compound	symmetry	theory	shear modulus (VRH average) [GPa]	Hill-averaged Young's modulus [GPa]	C11 [GPa]	C12 [GPa]	C13 [GPa]	C33 [GPa]
WC-type CrC	P-6m2, #187	MACE-MPA-0 (machine-learned potential)	125.5	329.2	465.1	223.2	164.1	588.6